According to r2SCAN+U, monoclinic Na2Ni2PtO6 (C2/m) has an atomic volume of 11 Å3/atom.